Computed values

DFT-HSE06 predicts that Co$_{6}$V$_{7}$ [R-3m, No. 166] (remark: doubtful: it includes the strain energy of another functional's geometry) has a formation enthalpy of 0.2 eV/atom.
r2SCAN+rVV10 predicts that $\mathrm{Cu_{Co}}$ in Co$_{2}$Ti$_{2}$Y [I4/mmm, No. 139] (sublattice concentration 1/10) has a ΔE$_{sub}$ of 0.4 eV.